{"compound": "AlIn2N6Sc3", "space_group": "P31m, trigonal", "system": "on the lattice of Ga3AlIn2N6", "method": "DFT (r2SCAN)", "average electron effective mass [mₑ]": 0.30}
{"compound": "CdMnSe2", "space_group": "Cm, monoclinic", "system": "+2.25% uniaxial strain along [001]", "method": "DFT (LDA)", "average electron effective mass [mₑ]": 0.13}
{"compound": "Hf2O6PbSr", "space_group": "Pmm2, orthorhombic", "method": "DFT (r2SCAN)", "remark": "doubtful", "average electron effective mass [mₑ]": 1.01}
{"compound": "F6Na3Y", "space_group": "Fm-3m, cubic", "method": "SCAN", "average electron effective mass [mₑ]": 0.61}
{"compound": "ClIn5S5", "space_group": "P2_1/m, monoclinic", "system": "+1.5% biaxial strain in the (001) plane", "method": "DFT-PBE", "remark": "doubtful: the k-points may have missed a band edge, or a crossing of bands", "average electron effective mass [mₑ]": 0.52}
{"compound": "AsIn6P5", "space_group": "C222, orthorhombic", "system": "+1.2% biaxial strain in the (001) plane", "method": "r2SCAN+D3(BJ)", "average electron effective mass [mₑ]": 0.06}
{"compound": "CsRbSiBrI5", "space_group": "Imm2", "method": "DFT-PBE", "average electron effective mass [mₑ]": 0.36}
{"compound": "AlGa3O6", "space_group": "Cm, monoclinic", "system": "+4.5% shear strain between [100] and [010]", "method": "DFT-PBE", "average electron effective mass [mₑ]": 0.26}
{"compound": "vacancy-ordered double perovskite Cl6Rb2Sn", "method": "WC", "average electron effective mass [mₑ]": 0.49}
{"compound": "MgCrO4", "space_group": "Cmcm", "system": "+1% uniaxial strain along [001]", "method": "DFT-PBEsol", "average electron effective mass [mₑ]": 2.66}
{"compound": "cubic Br3CsPb", "space_group": "Pm-3m, cubic", "system": "at 0.5 GPa", "method": "PBE+D3", "average electron effective mass [mₑ]": 0.19}
{"compound": "AlInN3Sc", "space_group": "P3m1, trigonal", "method": "DFT-PBEsol", "average electron effective mass [mₑ]": 0.25}
{"compound": "B3NP2", "space_group": "Imm2", "system": "+3% biaxial strain in the (100) plane", "method": "DFT (LDA)", "average electron effective mass [mₑ]": 0.37}
{"compound": "STe4Zn5", "space_group": "R3m, rhombohedral", "method": "LAK", "average electron effective mass [mₑ]": 0.20}
{"compound": "YSc6InN8", "space_group": "C2/m", "system": "-1.5% biaxial strain in the (001) plane", "method": "DFT-PBEsol", "remark": "doubtful: the gap is so narrow that the bands may be inverted", "average electron effective mass [mₑ]": 0.24}
{"compound": "GeHf2O8Zr", "space_group": "Pmm2, orthorhombic", "method": "DFT-PBE", "average electron effective mass [mₑ]": 0.35}